We ran DD-r2SCAN on Zr incorporated on the Hf sublattice in o-HfO$_{2}$ (space group Pca2$_{1}$) (net spin 0 μB at charge 0 and 1 μB at charge -1) (remark: from an extrapolated curve; such values missed their lab check) and found that its reorganisation energy λ for q = -1, starting at the q = 0 equilibrium geometry is 0.82 eV and its S (q = -1, from the q = 0 geometry) is 18.

We ran DD-r2SCAN on As on N's site next to F on N's site in wurtzite GaN (space group P63mc) (net spin 0 μB at charge +2 and 1 μB at charge +1, in a metastable form at charge +2) (remark: one charge is never the lowest (negative U); such values missed their lab check) and found that its reorganisation energy λ for q = +2, starting at the q = +1 equilibrium geometry is 1.47 eV.